- PtFe2 in P-3m1: EAM (force field) volume 12 Å³/atom
- monoclinic YAl3O6 in C2/m, -1.2% equibiaxial strain in (001): HSE06@PBE calculated band gap 6.5 eV
- trigonal ordered Ga0.5In0.5N in P3m1: DFT (PBE) volume 14 Å³/atom
- Nb2TiVO8 in Pmmm: DFT-LDA magnetic moment 0.2 μB/atom
- monoclinic ordered MoSe0.75S1.25 in Cm, -3.6% equibiaxial strain in (100): GFN1-xTB (tight binding) (remark: doubtful: it relaxed to a cell whose proportions differ from the given one's by over 8%) volume 18 Å³/atom
- orthorhombic CdZn2S2Se in Imm2, at the lattice parameters of MgZn2S2Se: DFT (PBEsol) (remark: doubtful) mean electronic relative permittivity 6.658, long-wavelength refractive index (mean over directions) 2.580
- Ga5Al3Te8 in P3m1: r2SCAN meta-GGA calculated band gap 0.6 eV
- Ag3Sb in Pmm2, +0.5% biaxial strain in the (001) plane: DFT (PBE) density of states within about 0.2 eV of the Fermi level 0.299 states/eV per atom, mean Fermi velocity 9.263 10⁵ m/s